DFT results

crystal & symmetry & system & theory & remark & result \\
\hline
ZrRuTe & F$\bar{4}$3m & - & PBEsol & - & calculated smallest direct gap 1.134 eV \\
wolframite-type GaTaO4 & P2/c & -1.2% biaxial strain in the (001) plane & PBEsol & - & calculated smallest direct gap 3.667 eV \\
SnGeSTe & R3m & (0001)-plane biaxial strain: +0.8% & HSE06 & doubtful: the k-points may have missed a band edge, or a crossing of bands & calculated smallest direct gap 0.384 eV \\
Al7P2As5 & R3m & on the lattice of Ga7P2As5 & PBEsol & - & calculated smallest direct gap 2.116 eV \\
BaMgZrSe$_4$ & P4/nbm & (001)-plane biaxial strain: +2.4% & HSE06 & - & calculated smallest direct gap 3.492 eV; energy relative to the unstrained cell 5.523 meV/atom; mean in-plane stress, positive in tension 1.079 GPa \\
BiRhI6 & C2 & -1.5% uniaxial strain along [100] & r2SCAN+D3(BJ) & - & calculated smallest direct gap 1.434 eV \\
Cd$_2$MgHg$_2$ZnS$_6$ & Cm & (001)-plane biaxial strain: -1% & HSE06 & - & calculated smallest direct gap 1.846 eV \\
CsRbK2OI2 & I4mm & - & DD-RSH-CAM & - & calculated smallest direct gap 4.326 eV \\
Rb$_2$InScS$_4$ & P2/m & - & optB88-vdW & - & calculated smallest direct gap 1.544 eV \\
Mg$_2$Sb$_2$O$_7$ & C2/m & - & HSEsol & - & calculated smallest direct gap 4.466 eV; hole mass (harmonic mean over directions) 4.313 m_e; shear modulus (Hill average) 40.23 GPa; Young's modulus (Hill average) 106.1 GPa; Poisson's ratio (Hill average) 0.318; longitudinal speed of sound in a polycrystal 5.753 km/s \\
Mg$_2$AlTaO$_6$ & Fm$\bar{3}$m & - & GW (G0W0 from r2SCAN) & - & calculated smallest direct gap 3.352 eV \\
Ti$_2$Mo$_2$S$_5$Se$_3$ & P3m1 & - & GFN1-xTB (tight binding) & doubtful: it relaxed to a cell whose proportions differ from the given one's by over 8% & calculated smallest direct gap 0.460 eV \\